Computed values

Within sX-LDA, beryllium mercury magnesium telluride (BeHgMg<sub>2</sub>Te<sub>4</sub>) (No. 160) is found to have a calculated smallest direct gap of 1.383 eV.

yttrium scandium aluminum nitride (Y<sub>3</sub>Sc<sub>2</sub>AlN<sub>6</sub>) (No. 156) was studied in r²SCAN, where its calculated smallest direct gap equals 1.221 eV.

Within AM05, ordered CdS<sub>0.2</sub>Se<sub>0.6</sub>Te<sub>0.2</sub> (No. 44) is found to have a calculated smallest direct gap of 0.550 eV.

Within DD-r2SCANH+SOC, MgGa2SnN4 (I-42m) is found to have a calculated smallest direct gap of 2.822 eV.

Within HSE06, In3P2Sb (Cm) is found to have a calculated smallest direct gap of 0.246 eV.

Within HSE06, LuScN2 (R3m) is found to have a calculated smallest direct gap of 1.644 eV.

Within RS-DDH, In<sub>5</sub>Ga<sub>2</sub>P<sub>5</sub>As<sub>2</sub> (No. 160) (under biaxial strain of -1.5% in the (0001) plane) is found to have a calculated smallest direct gap of 0.758 eV.

Within HSE06, HfZr2TiO8 (Pm) (+2% biaxial strain in the (001) plane) is found to have a calculated smallest direct gap of 5.193 eV.

Within HSE06, sodium strontium indium fluoride (NaSrInF<sub>6</sub>) (No. 149) (lattice parameters set to NaSrGaF<sub>6</sub> values) (remark: doubtful: two programs disagree under PBEsol) is found to have a calculated smallest direct gap of 8.117 eV.

Within MN12-SX, CaBe<sub>2</sub>PAs (No. 107) (lattice parameters set to SrBe<sub>2</sub>PAs values) is found to have a calculated smallest direct gap of 1.505 eV.

Within GW (G0W0 from HSE06), Rb4HCl2Br (P2/m) (+1% uniaxial strain along [100]) is found to have a calculated smallest direct gap of 6.521 eV.

Within LMBJ, BeGa<sub>2</sub>SiN<sub>4</sub> (No. 121) is found to have a calculated smallest direct gap of 4.539 eV.

Within HSE06, tetragonal PbTiO3 (P4mm) (-3.6% uniaxial strain along [100]) is found to have a calculated smallest direct gap of 3.689 eV.

strontium magnesium arsenide (SrMg<sub>2</sub>As<sub>2</sub>) (No. 164) (uniaxial strain ∥ [0001]: +1.5%) was studied in B3LYP, where its calculated smallest direct gap equals 2.857 eV.

Within HSE06, zinc-blende AlP (No. 216) is found to have a calculated smallest direct gap of 4.189 eV. Experimentally, it has a smallest direct gap of 3.62 eV (zincblende, 298 K).

Within HSE06, ordered In<sub>0.4</sub>Ga<sub>0.6</sub>P<sub>0.4</sub>As<sub>0.6</sub> (No. 160) is found to have a calculated smallest direct gap of 0.889 eV and a hole mass (harmonic mean over directions) of 0.180 m_e.

BiTlSe3 (R3m) (on the lattice of BiInSe3) was studied in HSE06+D3(BJ), where its calculated smallest direct gap equals 1.058 eV.

Within vdW-DF2, NaTlS (P4/nmm) (on the lattice of AgTlS) is found to have a calculated smallest direct gap of 1.479 eV.

IrAgK2Cl6 (P-3m1, #164) (under uniaxial strain of +1% in the [1-100] direction) was studied in HSE06, where its calculated smallest direct gap equals 3.593 eV, its energy relative to the unstrained cell equals 0.157 meV/atom and its uniaxial stress, positive in tension equals 0.168 GPa.

LaOF (P4/nmm) was studied in HISS, where its calculated smallest direct gap equals 4.522 eV.

Within HSE06, ordered Mg<sub>0.5</sub>Cd<sub>0.5</sub>S<sub>0.5</sub>Se<sub>0.5</sub> (No. 156) (P = 2 GPa) is found to have a calculated smallest direct gap of 2.501 eV.

Within TPSSh, K<sub>2</sub>TeBr<sub>4</sub>I<sub>2</sub> (No. 87) (under biaxial strain of -1.5% in the (001) plane) is found to have a calculated smallest direct gap of 2.720 eV.

ordered AlI<sub>0.5</sub>Cl<sub>0.5</sub>Br<sub>2</sub> (No. 1) was studied in r2SCAN+D3(BJ), where its calculated smallest direct gap equals 3.744 eV.

lithium tin iodide (Li<sub>2</sub>SnI<sub>6</sub>) (No. 148) was studied in HSE06+D3, where its calculated smallest direct gap equals 2.014 eV.